First-principles data

amorphous InGaZnO4, In atom (bonded to 5 O; 2.85 Å from the defect) at an O vacancy holding one H (charge +1; as H on metal; the missing O was bonded to 2 Ga and 1 Zn; nearest metals Ga at 1.8 Å, Zn at 2.0 Å, Ga at 2.8 Å, In at 2.9 Å and In at 3.4 Å)
functional: r2SCAN meta-GGA
remark: not checked against measurements; a learned potential made the glass; includes a lasting rearrangement of the glass; without the cell's charged background, about 0.2 eV higher per unit of positive charge; with the core hole its sign may differ
In 1s BE shift (initial state only) vs. mean In BE of the defect-free film: -0.10 eV
initial-state ΔBE(In 1s) vs. the same atom without the defect: -0.12 eV